## Al₅NAs₄ (Imm2)
PET-OMat-S (machine-learned potential) results
E_f: -0.51 eV per atom